Calculated properties

Calculations on neutral vanadium on the Hf site in tetragonal HfTi$_2$VN$_4$ (space group P4mm) (32-atom simulation cell, with respect to the elemental phases) with DFT (PBEsol) (remark: doubtful: the cells may be in different spin or electronic states, so their differences needn't come from the stated change) yield a formation energy of 1.29 eV. With HISS, we obtain for the (100) face of tetragonal Sr$_2$MgIn$_2$ (space group P4/mbm) (7.9 Å thin film) (remark: doubtful: it includes the strain energy of another functional's geometry) a surface formation energy of 0.60 J/m². Calculations on B$_{i}^{0}$ in rhombohedral Fe$_3$Co$_5$ (space group R$\bar{3}$m) (32-atom simulation cell, Fe-rich chemical potentials) with DFT (r2SCAN) yield a formation energy of 1.78 eV. Calculations on v$_{Ti}^{0}$ (site 2 of 3) in monoclinic Ti$_3$PtSi$_4$ (space group Pm) (32-atom simulation cell, with respect to the elemental phases) with vdW-DF (remark: doubtful: it includes the strain energy of another functional's geometry) yield a formation energy of 1.39 eV. With HISS, we obtain for the (110) face of tetragonal Co$_3$Pt$_4$Cu (space group P4/mmm) (9.5 Å thin film) (remark: doubtful: the cells may be in different spin or electronic states, so their differences needn't come from the stated change) a net magnetization of 1.05 μB/atom. With optB88-vdW, we obtain for Al$_{i}^{0}$ in rhombohedral GaAlS$_3$ (space group R32) (70-atom simulation cell, with respect to the elemental phases) (remark: doubtful: it includes the strain energy of another functional's geometry) a formation energy of 1.08 eV. Calculations on the (11$\bar{2}$0) face of trigonal NaLiBe$_2$P$_2$ (space group P$\bar{3}$m1) (5.5 Å thin film) with DFT (r2SCAN) yield a surface formation energy of 1.00 J/m². Calculations on the (110) surface of SrCa4S5 (space group C2/m) (11.4 Å film) with DFT (r2SCAN) yield a surface formation energy of 1.14 J/m². Calculations on In$_{Cd}$ (site 2 of 3) in triclinic Cd$_3$Zn$_3$SeTe$_5$ (space group P1) (1/6 substitution) with DFT (r2SCAN) yield a unit cell dimension a of 4.431 Å, a unit-cell parameter b of 7.755 Å, a cell parameter along the c axis of 11.72 Å, an average distance from the dopant site to its 4 nearest neighbors of 2.883 Å and a volumetric strain based on volume per atom of 1.000 %. Calculations on the (100) face of orthorhombic Ag$_2$GeTe$_3$ (space group Imm2) (8.9 Å thin film) with DFT (r2SCAN) yield an average nearest-neighbour interatomic distance of 2.612 Å, an extent of the slab's atomic coordinates along the surface normal of 7.370 Å and a shortest interatomic contact of 2.501 Å. Calculations on a freestanding sheet of orthorhombic vanadium oxymonochloride (space group Pmmn) (2 layers thick) with LDA+U yield an ionization potential (IP) of 6.92 eV. With v2-sregTM, we obtain for Al$_{Ga}$ in hexagonal TiNbGaC (space group P6$_3$mc) (x_Al = 25%) a D(E) averaged from about 0.4 eV below to about 0.4 eV above E$_F$ of 0.339 states/eV per atom.